First-principles data

At the DD-PBE0 on HSE06 geometries level, the oxygen interstitial in beta-Si3N4 (space group P6_3/m) (charge -1, spin 1/2, about Cs symmetry, nucleus: Si with 4 N at 1.74 Å, 3.06 Å from the atom with the most spin) (remark: this charge is never the stable one) shows a Voronoi atomic spin population ρ of -0.001 electrons.